Simulation summary

With r2SCAN, we obtain for MgRh8 (I4/mmm) a plasma frequency ω_p of 4.39 eV, a root mean square (RMS) electron velocity on the Fermi surface of 2.78 ×10⁵ m/s, a bulk resistivity × electron mean free path of 8.00 ×10⁻¹⁶ Ω m², a minimum unscreened plasma frequency of 4.28 eV, a Drude plasma energy (maximum over directions) of 4.61 eV and a best-axis ρλ of 7.01 ×10⁻¹⁶ Ω m².
Calculations on BaPtBi2 (#65) with r²SCAN+rVV10 yield a plasma frequency ω_p of 2.73 eV, a root mean square (RMS) electron velocity on the Fermi surface of 7.84 ×10⁵ m/s, a bulk resistivity × electron mean free path of 54.4 ×10⁻¹⁶ Ω m², a minimum unscreened plasma frequency of 2.34 eV, a Drude plasma energy (maximum over directions) of 3.31 eV and a best-axis ρλ of 37.8 ×10⁻¹⁶ Ω m².
With r2SCAN, we obtain for LaMgRh2Si2 (#164) a plasma frequency ω_p of 4.62 eV, a root mean square (RMS) electron velocity on the Fermi surface of 5.70 ×10⁵ m/s, a bulk resistivity × electron mean free path of 13.7 ×10⁻¹⁶ Ω m², a minimum unscreened plasma frequency of 3.72 eV, a Drude plasma energy (maximum over directions) of 5.01 eV and a best-axis ρλ of 12.4 ×10⁻¹⁶ Ω m².
Calculations on SrRh3Cu2 (#191) with r2SCAN yield a plasma frequency ω_p of 3.65 eV, a root mean square (RMS) electron velocity on the Fermi surface of 3.93 ×10⁵ m/s, a bulk resistivity × electron mean free path of 15.9 ×10⁻¹⁶ Ω m², a minimum unscreened plasma frequency of 2.64 eV, a Drude plasma energy (maximum over directions) of 4.06 eV and a best-axis ρλ of 13.3 ×10⁻¹⁶ Ω m².
Calculations on TiCrMn2 (Fm-3m) with r2SCAN yield a plasma frequency ω_p of 5.16 eV, a root mean square (RMS) electron velocity on the Fermi surface of 4.18 ×10⁵ m/s, a bulk resistivity × electron mean free path of 9.09 ×10⁻¹⁶ Ω m² and a spin polarization of the current of 61 %.
Calculations on Ti4Mo2C3As3 (#15) with r2SCAN yield a plasma frequency ω_p of 2.52 eV, a root mean square (RMS) electron velocity on the Fermi surface of 3.11 ×10⁵ m/s, a bulk resistivity × electron mean free path of 27.1 ×10⁻¹⁶ Ω m², a minimum unscreened plasma frequency of 2.26 eV, a Drude plasma energy (maximum over directions) of 2.71 eV and a best-axis ρλ of 23.8 ×10⁻¹⁶ Ω m².
With r²SCAN+U, we obtain for BaLaTi2O6 (#123) a plasma frequency ω_p of 2.71 eV, a root mean square (RMS) electron velocity on the Fermi surface of 4.39 ×10⁵ m/s, a bulk resistivity × electron mean free path of 29.4 ×10⁻¹⁶ Ω m², a minimum unscreened plasma frequency of 2.70 eV, a Drude plasma energy (maximum over directions) of 2.72 eV and a best-axis ρλ of 28.8 ×10⁻¹⁶ Ω m².
With r2SCAN, we obtain for La2Pd3AgAl4 (#115) a plasma frequency ω_p of 4.30 eV, a root mean square (RMS) electron velocity on the Fermi surface of 4.45 ×10⁵ m/s, a bulk resistivity × electron mean free path of 12.5 ×10⁻¹⁶ Ω m², a minimum unscreened plasma frequency of 3.09 eV, a Drude plasma energy (maximum over directions) of 4.79 eV and a best-axis ρλ of 9.86 ×10⁻¹⁶ Ω m².
With r2SCAN, we obtain for MgPt5Ga (#123) a plasma frequency ω_p of 5.63 eV, a root mean square (RMS) electron velocity on the Fermi surface of 4.96 ×10⁵ m/s, a bulk resistivity × electron mean free path of 9.08 ×10⁻¹⁶ Ω m², a minimum unscreened plasma frequency of 5.61 eV, a Drude plasma energy (maximum over directions) of 5.66 eV and a best-axis ρλ of 8.50 ×10⁻¹⁶ Ω m².
With r2SCAN, we obtain for Fe7Ir (Im-3m) a plasma frequency ω_p of 5.07 eV, a root mean square (RMS) electron velocity on the Fermi surface of 4.00 ×10⁵ m/s, a bulk resistivity × electron mean free path of 10.3 ×10⁻¹⁶ Ω m² and a spin polarization of the current of 41 %.
Calculations on Ba4GeBi (#15) with r2SCAN yield a plasma frequency ω_p of 1.55 eV, a root mean square (RMS) electron velocity on the Fermi surface of 3.01 ×10⁵ m/s, a bulk resistivity × electron mean free path of 68.8 ×10⁻¹⁶ Ω m², a minimum unscreened plasma frequency of 0.93 eV, a Drude plasma energy (maximum over directions) of 2.26 eV and a best-axis ρλ of 35.7 ×10⁻¹⁶ Ω m².
With r2SCAN, we obtain for Ba7Rh2Ag2 (#2) a plasma frequency ω_p of 1.65 eV, a root mean square (RMS) electron velocity on the Fermi surface of 2.75 ×10⁵ m/s, a bulk resistivity × electron mean free path of 52.9 ×10⁻¹⁶ Ω m², a minimum unscreened plasma frequency of 1.39 eV, a Drude plasma energy (maximum over directions) of 1.94 eV and a best-axis ρλ of 39.5 ×10⁻¹⁶ Ω m².
Calculations on YCuAl11 (#12) with r2SCAN yield a plasma frequency ω_p of 6.54 eV, a root mean square (RMS) electron velocity on the Fermi surface of 7.84 ×10⁵ m/s, a bulk resistivity × electron mean free path of 9.67 ×10⁻¹⁶ Ω m², a minimum unscreened plasma frequency of 5.91 eV, a Drude plasma energy (maximum over directions) of 7.22 eV and a best-axis ρλ of 8.15 ×10⁻¹⁶ Ω m².
Calculations on Fe3Zn (#65) with r2SCAN yield a plasma frequency ω_p of 4.19 eV, a root mean square (RMS) electron velocity on the Fermi surface of 4.76 ×10⁵ m/s, a bulk resistivity × electron mean free path of 14.3 ×10⁻¹⁶ Ω m², a minimum unscreened plasma frequency of 1.59 eV, a Drude plasma energy (maximum over directions) of 5.17 eV and a best-axis ρλ of 9.96 ×10⁻¹⁶ Ω m².
With r2SCAN, we obtain for Mg3RuRh2Ga3 (#189) a plasma frequency ω_p of 4.53 eV, a root mean square (RMS) electron velocity on the Fermi surface of 5.74 ×10⁵ m/s, a bulk resistivity × electron mean free path of 14.1 ×10⁻¹⁶ Ω m², a minimum unscreened plasma frequency of 3.83 eV, a Drude plasma energy (maximum over directions) of 4.84 eV and a best-axis ρλ of 12.5 ×10⁻¹⁶ Ω m².
Calculations on YSc2Au2 (#127) with r2SCAN yield a plasma frequency ω_p of 2.47 eV, a root mean square (RMS) electron velocity on the Fermi surface of 2.00 ×10⁵ m/s, a bulk resistivity × electron mean free path of 18.0 ×10⁻¹⁶ Ω m², a minimum unscreened plasma frequency of 2.31 eV, a Drude plasma energy (maximum over directions) of 2.78 eV and a best-axis ρλ of 16.1 ×10⁻¹⁶ Ω m².
With r2SCAN, we obtain for Ni3Cu (#123) a plasma frequency ω_p of 4.95 eV, a root mean square (RMS) electron velocity on the Fermi surface of 3.67 ×10⁵ m/s, a bulk resistivity × electron mean free path of 8.31 ×10⁻¹⁶ Ω m², a minimum unscreened plasma frequency of 4.03 eV, a Drude plasma energy (maximum over directions) of 5.35 eV and a best-axis ρλ of 7.00 ×10⁻¹⁶ Ω m².
With r²SCAN+rVV10, we obtain for La4SnAsTe2 (#10) a plasma frequency ω_p of 3.06 eV, a root mean square (RMS) electron velocity on the Fermi surface of 6.25 ×10⁵ m/s, a bulk resistivity × electron mean free path of 32.9 ×10⁻¹⁶ Ω m², a minimum unscreened plasma frequency of 2.98 eV, a Drude plasma energy (maximum over directions) of 3.10 eV and a best-axis ρλ of 32.0 ×10⁻¹⁶ Ω m².
With r2SCAN, we obtain for SrCo2GaN (Cmcm) a plasma frequency ω_p of 2.57 eV, a root mean square (RMS) electron velocity on the Fermi surface of 2.53 ×10⁵ m/s, a bulk resistivity × electron mean free path of 20.7 ×10⁻¹⁶ Ω m², a minimum unscreened plasma frequency of 2.22 eV, a Drude plasma energy (maximum over directions) of 2.76 eV and a best-axis ρλ of 16.5 ×10⁻¹⁶ Ω m².
With r2SCAN, we obtain for Sr3Zn4Sn4 (#71) a plasma frequency ω_p of 2.99 eV, a root mean square (RMS) electron velocity on the Fermi surface of 6.11 ×10⁵ m/s, a bulk resistivity × electron mean free path of 35.5 ×10⁻¹⁶ Ω m², a minimum unscreened plasma frequency of 1.14 eV, a Drude plasma energy (maximum over directions) of 3.63 eV and a best-axis ρλ of 24.3 ×10⁻¹⁶ Ω m².
Calculations on Y3Ru2Ag (#123) with r2SCAN yield a plasma frequency ω_p of 4.24 eV, a root mean square (RMS) electron velocity on the Fermi surface of 5.70 ×10⁵ m/s, a bulk resistivity × electron mean free path of 16.6 ×10⁻¹⁶ Ω m², a minimum unscreened plasma frequency of 3.46 eV, a Drude plasma energy (maximum over directions) of 5.47 eV and a best-axis ρλ of 10.2 ×10⁻¹⁶ Ω m².
Calculations on Sc2Rh5SnSi2 (#127) with r2SCAN yield a plasma frequency ω_p of 3.97 eV, a root mean square (RMS) electron velocity on the Fermi surface of 5.01 ×10⁵ m/s, a bulk resistivity × electron mean free path of 17.3 ×10⁻¹⁶ Ω m², a minimum unscreened plasma frequency of 2.00 eV, a Drude plasma energy (maximum over directions) of 6.28 eV and a best-axis ρλ of 7.40 ×10⁻¹⁶ Ω m².
With r2SCAN, we obtain for Ta2NiAs (#38) a plasma frequency ω_p of 3.68 eV, a root mean square (RMS) electron velocity on the Fermi surface of 4.27 ×10⁵ m/s, a bulk resistivity × electron mean free path of 16.2 ×10⁻¹⁶ Ω m², a minimum unscreened plasma frequency of 3.47 eV, a Drude plasma energy (maximum over directions) of 3.80 eV and a best-axis ρλ of 15.6 ×10⁻¹⁶ Ω m².
Calculations on Mg14ZrCu (#38) with r2SCAN yield a plasma frequency ω_p of 3.63 eV, a root mean square (RMS) electron velocity on the Fermi surface of 5.23 ×10⁵ m/s, a bulk resistivity × electron mean free path of 21.6 ×10⁻¹⁶ Ω m², a minimum unscreened plasma frequency of 2.85 eV, a Drude plasma energy (maximum over directions) of 4.04 eV and a best-axis ρλ of 18.4 ×10⁻¹⁶ Ω m².
With r2SCAN, we obtain for CrPd14Ga (#123) a plasma frequency ω_p of 4.38 eV, a root mean square (RMS) electron velocity on the Fermi surface of 2.96 ×10⁵ m/s, a bulk resistivity × electron mean free path of 9.02 ×10⁻¹⁶ Ω m², a minimum unscreened plasma frequency of 3.97 eV, a Drude plasma energy (maximum over directions) of 4.56 eV and a best-axis ρλ of 8.44 ×10⁻¹⁶ Ω m².
Calculations on Cu5SeS2 (#139) with r²SCAN+rVV10 yield a plasma frequency ω_p of 2.95 eV, a root mean square (RMS) electron velocity on the Fermi surface of 3.33 ×10⁵ m/s, a bulk resistivity × electron mean free path of 19.9 ×10⁻¹⁶ Ω m², a minimum unscreened plasma frequency of 1.44 eV, a Drude plasma energy (maximum over directions) of 3.47 eV and a best-axis ρλ of 15.0 ×10⁻¹⁶ Ω m².
With r2SCAN, we obtain for Zr4GaGe (#124) a plasma frequency ω_p of 3.71 eV, a root mean square (RMS) electron velocity on the Fermi surface of 3.82 ×10⁵ m/s, a bulk resistivity × electron mean free path of 14.6 ×10⁻¹⁶ Ω m², a minimum unscreened plasma frequency of 3.26 eV, a Drude plasma energy (maximum over directions) of 4.48 eV and a best-axis ρλ of 11.3 ×10⁻¹⁶ Ω m².
With r2SCAN, we obtain for HfZrFeGe2 (#12) a plasma frequency ω_p of 2.00 eV, a root mean square (RMS) electron velocity on the Fermi surface of 2.52 ×10⁵ m/s, a bulk resistivity × electron mean free path of 33.9 ×10⁻¹⁶ Ω m², a minimum unscreened plasma frequency of 1.84 eV, a Drude plasma energy (maximum over directions) of 2.11 eV and a best-axis ρλ of 31.1 ×10⁻¹⁶ Ω m².
With r2SCAN, we obtain for Y3Mg4Rh4 (Immm) a plasma frequency ω_p of 3.45 eV, a root mean square (RMS) electron velocity on the Fermi surface of 4.95 ×10⁵ m/s, a bulk resistivity × electron mean free path of 22.0 ×10⁻¹⁶ Ω m², a minimum unscreened plasma frequency of 3.13 eV, a Drude plasma energy (maximum over directions) of 3.85 eV and a best-axis ρλ of 18.0 ×10⁻¹⁶ Ω m².
Calculations on Pt2B (P63/mmc) with r2SCAN yield a plasma frequency ω_p of 6.00 eV, a root mean square (RMS) electron velocity on the Fermi surface of 5.39 ×10⁵ m/s, a bulk resistivity × electron mean free path of 8.71 ×10⁻¹⁶ Ω m², a minimum unscreened plasma frequency of 5.60 eV, a Drude plasma energy (maximum over directions) of 6.18 eV and a best-axis ρλ of 8.10 ×10⁻¹⁶ Ω m².
Calculations on RuOF (P21/c) with r2SCAN yield a plasma frequency ω_p of 1.67 eV, a root mean square (RMS) electron velocity on the Fermi surface of 2.31 ×10⁵ m/s, a bulk resistivity × electron mean free path of 45.1 ×10⁻¹⁶ Ω m², a minimum unscreened plasma frequency of 1.05 eV, a Drude plasma energy (maximum over directions) of 2.41 eV and a best-axis ρλ of 24.6 ×10⁻¹⁶ Ω m².
With r²SCAN+U, we obtain for Ruddlesden-Popper Sr3Co2O7 a plasma frequency ω_p of 2.33 eV, a root mean square (RMS) electron velocity on the Fermi surface of 5.87 ×10⁵ m/s, a bulk resistivity × electron mean free path of 56.4 ×10⁻¹⁶ Ω m², a minimum unscreened plasma frequency of 0.56 eV, a Drude plasma energy (maximum over directions) of 2.83 eV and a best-axis ρλ of 38.8 ×10⁻¹⁶ Ω m².